Simulation summary

Crystal & Space group & Method & Electron effective mass [m_0] \\
\hline
PbTl2Se2O8 & R-3m & MS0 & 0.60 \\